| Formula | Space group | Method | Remark | Energy of mixing from AlAs and AlP in the F-43m structure [meV/atom] |
|---|---|---|---|---|
| Al4AsP3 | P-43m | DFT (PBE) | doubtful: it includes the strain energy of another functional's geometry | 5.953 |